Computed values

When H2O2* → 2 OH* on CO-precovered Rh(111) (9.9 CO/nm²) (slab cell with a surface area of 1.01 nm²) is calculated with r2SCAN+rVV10//rev-vdW-DF2 (remark: the same calculation in rev-vdW-DF2 missed its lab check on clean surfaces' barriers; the slab's lower magnetic state isn't used), the activation barrier from the adsorbed reactant is 0.12 eV and the reverse activation barrier from the separately adsorbed products is 2.73 eV. When an ordered monolayer of the thiol C6HF5S (R-SH → RS* + H*, R = pentafluorophenyl, H* on a surface anion) on bare GaN(10-10) (4.06 molecules per nm², 2 per cell) is calculated with rev-vdW-DF2 (remark: this kind of calculation missed its lab check; such tilts were far too large), the mean tilt of the tails from the surface normal is 26 degrees. When W at the Hf position in HfO2 (Pca2_1, #29) (spin state with total moment 3 μB for defect charge -1 and 2 μB for defect charge -2) is calculated with r2SCAN (remark: one charge is never the lowest (negative U); this method missed its lab check), the transition level above valence band (-1/-2) is 4.33 eV and the transition level below conduction band (-1/-2) is 0.61 eV. When a Ti–N defect pair (Ti(In)–N(O)) in cubic In2O3 (charge +1, spin 1/2, on the In site with 6 O at a mean 2.19 Å, about C1 symmetry, nucleus: In with 6 O at 2.11 to 2.27 Å, 4.18 Å from the atom with the most spin) is calculated with HSE06 (remark: this charge is never the stable one; the isotropic part lacks core polarization), the isotropic ¹¹⁵In hyperfine coupling a is -14.9 MHz and the axial ¹¹⁵In hyperfine coupling b (A∥ = a + 2b) is 0.94 MHz. When an O atom (bonded to 3 In and 1 Zn; 2.90 Å from the defect) at interstitial H (charge -1; as H on metal; nearest metals In at 1.9 Å, In at 2.0 Å, In at 2.2 Å, In at 3.0 Å and Zn at 3.3 Å) in amorphous In-Zn-O with In:Zn = 2:1 is calculated with r2SCAN (remark: not checked against measurements; a learned potential made the glass; usually not the lowest form at this charge; includes a lasting rearrangement of the glass; without the cell's charged background, about 0.2 eV higher per unit of positive charge; with the core hole its sign may differ), the initial-state O 1s binding-energy shift (relative to its element's mean in the defect-free film) is 0.47 eV and the initial-state O 1s binding-energy shift (relative to the same atom without the defect) is 0.12 eV. We ran r2SCAN on a Sr–F defect pair (Sr(Hf)–F(O)) in ordered Hf0.5Zr0.5O2 (Pc, #7) (ferroelectric orthorhombic phase with alternating (001) planes of Hf and Zr, q = -1, at the O site neighboring 2 Hf at 2.04–2.13 Å and 1 Zr at 2.17 Å) and found that its Bader charge of O (one atom 2.4 Å from the defect's centre) is -1.31 e, its Bader charge of O (one atom 2.6 Å from the defect's centre) is -1.33 e, its Bader charge of O (one atom 2.7 Å from the defect's centre) is -1.34 e, its Bader charge of O (one atom 2.8 Å from the defect's centre) is -1.30 e, its Bader charge of Hf (one atom 2.9 Å from the defect's centre) is 2.66 e and its Bader charge of Zr (one atom 2.9 Å from the defect's centre) is 2.67 e. When a Zn–S defect pair (Zn(Ga)–S(O)) in beta-Ga2O3 (charge 0, spin 1/2, on the Ga site with 4 O at a mean 1.84 Å and the O site with 3 Ga at a mean 1.91 Å, about Cs symmetry, nucleus: S with 1 Zn at 2.31 Å and 2 Ga at 2.31 to 2.32 Å, part of the defect and with the most spin) is calculated with HSE06 (remark: this charge is never the stable one), the quadrupole coupling eQVzz/h of ³³S is -38.2 MHz, the field-gradient asymmetry η is 0.02, the net spin on the atom (in its Voronoi cell) is 0.728 electrons, the net s spin on the atom (in its PAW sphere) is 0.015 electrons, the net p spin on the atom (in its PAW sphere) is 0.463 electrons and the net d spin on the atom (in its PAW sphere) is 0.001 electrons. When the etch step (*Si)2SiF2 + Br2(g) → (*Si)SiBrF2 + *SiBr (Br2 breaking the Si-Si back bond; once the site has reacted with 1 F2) on F-terminated Si(111) (one F per surface Si atom) (A_cell = 1.15 nm²) is calculated with RPBE//r2SCAN+rVV10 (remark: not checked against measurements; an adsorbed atom starts beneath the surface), the adsorption energy before reaction (negative if bound) is 0.20 eV.